First-principles data

CuAl2AsSe2 (I-4m2, No. 119)
functional: r2SCAN
powder d: 1.90 pm/V
largest d with pump and harmonic polarised alike: 2.59 pm/V
Miller ratio: 0.007 pm/V

ullmannite-type IrSbSe
functional: r2SCAN
powder d: 1.88 pm/V
largest d with pump and harmonic polarised alike: 2.57 pm/V
Miller ratio: 0.001 pm/V

SrCu2SiS4 (I-42m, No. 121)
functional: r2SCAN
powder d: 0.61 pm/V
largest d with pump and harmonic polarised alike: 0.84 pm/V
Miller ratio: 0.004 pm/V

Zn2SiO5 (Imm2, No. 44)
functional: r2SCAN
powder d: 0.39 pm/V

Cu2Al2SeS3 (C2)
functional: r2SCAN
powder d: 3.97 pm/V
largest d with pump and harmonic polarised alike: 6.49 pm/V
Miller ratio: 0.027 pm/V

chalcopyrite MgSiN2 (I-42d, No. 122)
functional: r2SCAN
powder d: 0.52 pm/V
largest d with pump and harmonic polarised alike: 0.71 pm/V
Miller ratio: 0.016 pm/V

La3MgAlS7 (P63)
functional: r2SCAN
powder d: 0.69 pm/V
largest d with pump and harmonic polarised alike: 1.36 pm/V
Miller ratio: 0.006 pm/V

CuAlBr4 (P-42c)
functional: r2SCAN
powder d: 0.18 pm/V
largest d with pump and harmonic polarised alike: 0.25 pm/V
Miller ratio: 0.011 pm/V